We ran DFT (r2SCAN) on the (011̄2) face of Co₃Ge₂ in R3̄m (outermost layer Co, subsurface Ge) and found that its γ_surf is 1.43 J/m². We ran r²SCAN+rVV10 on a randomly mixed alloy of Ge₀.₇₅Pb₀.₂₅Se in Pnma and found that its formation energy is -0.31 eV/atom. When the (110) face of Ti₃Rh₂Pt in Cmmm (outermost layer Rh, subsurface Ti and Pt) is calculated with DFT (r2SCAN), the E_vac − EF is 3.99 eV. We ran r²SCAN+U on a random alloy of CaV0.875Sn0.125O3 in Pnma and found that its mixing energy per atom (ΔE_mix) is 9.7 meV/atom, its regular solution parameter Ω is 0.443 eV per shared site, its density is 4.46 g/cc and its departure of the cell volume from Vegard's law (positive if larger) is 0.2 %. We ran r²SCAN+rVV10 on the (100) surface of La3Au3Bi4 in I-43d (ending in 2 Bi over La2Au2, from the bulk band edges) and found that its EA is 3.84 eV. We ran DFT (r2SCAN) on the (001) face of CaGa₂S₄ in Fddd (outermost layer half a plane of Ca, subsurface S, Ga₂S₂, S and Ca, from the bulk band edges) and found that its EA is 1.88 eV. We ran r²SCAN on a learned potential's paths on Zn interstitial migration in monoclinic ZnAs₂ (path: the easiest) and found that its migration energy is 0.50 eV. When K interstitial migration in zircon-type HfSiO₄ (singly positive) is calculated with DFT (r2SCAN) (remark: this method missed its lab check), the migration barrier along [0 0 1] is 0.05 eV. We ran hybrid DFT (HSE06) on the (La_Zr + Hf_Zr) complex in monoclinic ZrO₂ in P2₁/c (remark: shallow levels aren't counted) and found that its highest stable charge state is 2 e and its q_min (most negative stable charge) is -1 e. When the (10-10) surface of BaGe4O9 in P321 (ending in O over GeO and, on the other side, ending in O over O and BaGe2O) is calculated with DFT (r2SCAN), the γ_avg is 1.28 J/m², the ESS − EV (filled surface states) is 1.36 eV and the mean direction-averaged surface stress (tensile positive) is 0.5 N/m. We ran DFT (r2SCAN) on the (110) face of Lu₂Si₂O₇ in C2/m (outermost layer 2 O, subsurface Lu) and found that its γ_surf is 1.19 J/m². We ran DD-RSH-CAM on interstitial Ru in 4H-SiC in P63mc and found that its emission FWHM at 300 K for hole capture in charge state +1 is 0.46 eV. When the (12-32) surface of AlCr3VS8 in R3m (ending in S over CrS (out of Cr2S3), VS2 (out of CrVS4) and Al, from the bulk band edges) is calculated with DFT (r2SCAN), the ionization potential (IP) is 6.10 eV. When Mg on Cu's site in CuScS2 in P3m1 is calculated with r²SCAN with HSE06 band edges, the (+/0) charge transition level above the VBM is 1.86 eV and the (+/0) charge transition level below the CBM is 0.03 eV. When the point defect V_I in Ba(OH)I in Pnma is calculated with DD-RSH-CAM, the (+/0) charge transition level above the VBM is 4.86 eV, the (+/0) charge transition level below the CBM is 1.75 eV, the (0/-) charge transition level above the VBM is 5.74 eV and the (0/-) charge transition level below the CBM is 0.87 eV. We ran DFT (r2SCAN) on the (10-11) surface of HfNi3 in R-3m (ending in half a plane of Ni over 2 Ni and Ni) and found that its average surface stress (fxx + fyy)/2 (positive in tension) is 2.3 N/m.